[RPBE] lone Mo atom adsorbed on Co(0001) with both in-plane lattice constants expanded by 1.5% (remark: functionals disagree on its spin): distance to the nearest Co atom (at the easiest hop's saddle) = 2.20 Å, height above the clean surface's outermost atom (at the easiest hop's saddle) = 1.65 Å, Bader charge (at the easiest hop's saddle) = 0.34 e, magnitude of its Hirshfeld spin moment (at the easiest hop's saddle) = 1.16 μB